| compound | system | functional | remark | result |
|---|---|---|---|---|
| interstitial hydrogen in amorphous indium zinc oxide (In:Zn = 1:3) | averaged over samples | r2SCAN + transition-state theory | a learned potential made the glass; the activation energy is too high, to judge by measurements | activation energy of the defect diffusion coefficient, charge +1, 100–400 °C 1.30 eV |
| a 4-layer stack of WSi2N4 in AbBcBbA BcCaCcB AbBcBbA BcCaCcB stacking | sites lettered from the bottom, anions in capitals | r2SCAN+rVV10 | - | unit-cell parameter frozen at the single-layer value 2.895 Å |